Computed values

crystal, space group, system, theory, result
ordered MgNi₂As₀.₅P₁.₅, #38, +1.8% [100]/[001] shear strain, r2SCAN+rVV10+SOC, density of states within about 0.2 eV of the Fermi level 0.420 states/eV per atom; energy relative to the unstrained cell 0.441 meV/atom; shear stress 0.593 GPa
lutetium copper oxide (Lu₃CuO₆), #2, "ε = +3% along [100], all other strain components zero", MACE-MPA-0 (machine-learned potential), lowest optical phonon at the zone centre (negative if imaginary) 73.65 cm⁻¹
HRhTe₂, #31, -, LDA, volume 20.7 Å³/atom
Mg3Zn5Ge4, P-43m, -, r2SCAN, density of states within about 0.4 eV of the Fermi level 0.120 states/eV per atom; highest zone-centre vibration of the computed cell 274.8 cm⁻¹
calcium zinc gallium silicide (CaZn₂GaSi), #119, at the lattice parameters of CaZn₂AlSi, PBEsol, phonon-limited resistivity at 300 K 12.0 μΩ cm
ordered Ba₀.₅Sr₀.₅Cu₂O₂, #119, -, PET-OMAD-S (machine-learned potential), volume 15.3 Å³/atom
HfMnAu₄ intermetallic, #123, -, HSE12s, bulk modulus 137 GPa
Ge₅Sn, #156, -, WC, volume 25.4 Å³/atom